First-principles data

[r2SCAN] Y3Pt on an amorphous Al2O3 substrate (remark: a learned potential made the glass; this method failed a lab check: effective work function on HfO₂): effective work function = 3.387 eV
[r2SCAN+rVV10] P63/mmc Os(0001) on C2/c Nb2O5(100): shortest distance across = 2.04 Å, interface dipole = -0.37 eV
[r2SCAN with HSE06 band edges] La5Si3/Si(001), with Sn segregation (remark: this method failed its lab check): electron barrier = 0.29 eV, hole barrier = 0.83 eV
[r2SCAN+rVV10] Fm-3m HfN(100) on Pnnm CaCl2(100): shortest distance across = 2.66 Å, interface dipole = -2.02 eV